Calculated properties

According to rev-vdW-DF2//r2SCAN+rVV10, HI on Si(100)-(2×1) where every dimer carries one OH on one atom and one H on the other, the OH always on the same side of the row (coverage 0.85 per nm², reacted: split into I (on Si) and H (on Si), 1 I-H bond opened) (remark: not checked against measurements; other products may be lower) has a ΔE_ads, reactive, from the gas phase (exothermic < 0) of -0.54 eV.